Ba2ZnO3 (#71), +2% uniaxial strain along [100]
functional: GW (G₀W₀@HSE06)
calculated lowest direct bandgap: 2.254 eV